Simulation summary

nitrided SiO2 on Si(110), Si atom (bonded to 3 Si at 2.34 to 2.37 Å; 0.0 Å from the defect's centre; 0.4 Å into the Si from the interface) at a Si dangling bond (backed by three Si, a centre of the Pb family) (charge -1; 0.4 Å into the Si from the interface) in a stack; PBEsol ΔSCF on HSE06 geometries (remark: atoms' shifts narrowly missed their lab check; one small model of the interface; the frozen core made Si's shifts 12% too large in test molecules); Si 2p core-level shift relative to the mean binding energy inside defect-free Si: -1.38 eV; initial-state Si 2p CLS vs. the mean line of the defect-free Si interior: -1.42 eV; total minus initial-state Si 2p binding energy shift, both relative to the interior average of the defect-free Si: 0.04 eV